Simulation summary

## Ge₅Si₄C (R3m)
DFT-HSE06 results
calculated energy gap: 0.00 eV

## Hf-Pd-Ni-Al compound HfPdNiAl (P-3m1)
DFT-HSE06 results
calculated energy gap: 0.00 eV

## Ti-Nb-W-Al compound TiNbWAl (P4mm), (110) facet, 11.5 Å thick film
rev-vdW-DF2 results
calculated energy gap: 0.00 eV

## Ti₂CSb (P6₃/mmc), (10-10) facet, 8.3 Å thick film
DFT-PBEsol results
calculated energy gap: 0.00 eV

## Hf4TiC2N3 (Immm), (010) surface, 9.0 Å film
DFT-HSE06 results
calculated energy gap: 0.00 eV

## Pt4NiAu (P4/mmm)
WC results
calculated energy gap: 0.00 eV

## Mo-Cu-Al compound MoCuAl₄ (P4/mmm), (101) facet, 13.5 Å thick film
HISS results
calculated energy gap: 0.00 eV

## Ca2LaGaN (Cmmm)
DFT-HSE06 results
calculated energy gap: 0.00 eV

## MgCN2 (I-42d), (110) surface, 6.3 Å film
HISS results
calculated energy gap: 6.16 eV

## SrCu, (11-20) film, about 8 Å thick, with Ag for the outermost Cu
optB88-vdW results
calculated energy gap: 0.00 eV

## magnesium platinum oxide (MgPt₃O₈) (R-3m), sheet, number of layers: 1
rVV10 results
calculated energy gap: 0.00 eV

## Pd8Te (I4/mmm), (100) surface, 8.3 Å film
HISS results
calculated energy gap: 0.00 eV